Computed values

r2SCAN+rVV10 predicts that a (0001)-oriented Bi₂Ge₂S₅ surface [P-3m1] has a surface energy σ of 0.14 J/m^2.
Boltzmann equation in r2SCAN+U predicts that Cr2O(PO4) [C2/c] has a κC/(κP + κC) at T = 300 K (r2SCAN+U phonon BTE) of 6.87 % and a mean phonon Γ/ω at 300 K (r2SCAN+U BTE) of 1.80 %.
perturbation theory (r2SCAN) gives AgScS₂ [R3m] a high-frequency dielectric constant ε∞ used in the AMSET calculation of 7.5.
r2SCAN predicts that CdAlBiTe [R3m] has a κph,a (300 K, r2SCAN BTE) of 7.09 W/mK, a κL along b at 300 K (r2SCAN, phonon BTE) of 7.09 W/mK, a κL,c(300 K) from DFT (r2SCAN) + phonon BTE of 6.15 W/mK, a Λ50 at 300 K (phonon BTE, r2SCAN) of 99.4 nm, a Tr(κL)/3 of the isotopically pure material at 300 K (BTE, r2SCAN functional) of 6.86 W/mK and a τ_4ph⁻¹/τ_tot⁻¹ for heat-carrying modes (r2SCAN-BTE, T = 300 K) of 23.0 %.
Boltzmann equation in r2SCAN gives Nd3GaTe2 [Immm] a fraction of the phonon thermal conductivity carried by interband tunneling at 300 K (r2SCAN BTE) of 1.96 % and a mean phonon Γ/ω at 300 K (r2SCAN BTE) of 0.60 %.
r2SCAN gives the (211) surface of BeGeP2 [I-42d] a surface energy σ of 1.22 J/m^2.
r2SCAN+rVV10 predicts that alpha-Bi₂O₃ has a calculated Eg^dir of 2.87 eV. Measurements on Bi2O3 (β, tetragonal, P-421c) find a band gap of 2.58 eV.
r2SCAN gives a (1 1 1)-oriented fcc Sr surface a work function φ of 2.69 eV. Measurements on Sr (Fm-3m) find a work function of 2.6 eV (value at 0 K).
HSE06 predicts that RbCaAs [P63/mmc] has a calculated electronic band gap of 1.38 eV.
HSE06 gives Cd₃SeS₂ [Fdd2] a calculated Eg^dir of 1.89 eV.
r2SCAN gives a (0 0 1)-oriented Tb₄Se₅ surface [I4/m] a surface energy σ of 0.50 J/m^2.
PET-MAD scaled to r2SCAN+rVV10, in a cluster expansion on structures that the potential relaxed and DFT didn't gives Ga2SbAs [I-42d] (pair: As Sb) a disordering temperature T_dis (DFT-scaled MLIP-CE) of 280 K, a T for full site disorder (MLIP-based CE, DFT-scaled) of 290 K, an antisite defect fraction xAS(1000 K) from a DFT-scaled MLFF cluster expansion of 49.9 % and an ordering energy ΔE_ord (CE of a machine-learned interatomic potential, with scaling to DFT) of 9 meV/atom.